With TASK, we obtain for extra H atom at an interstitial site near the amorphous Y2O3/amorphous SiO2 interface (amorphous SiO2 layer, 1.3 Å away from interface 1, bonded to 1 oxygen when the charge is +1 and to 1 silicon when it is -1) (remark: one site in one model; includes a wider rearrangement of the stack; not converged with the cell's size; the same calculation in HSE06 missed its lab check) a transition level above valence band of amorphous Y2O3 (+1/-1) of 2.41 eV.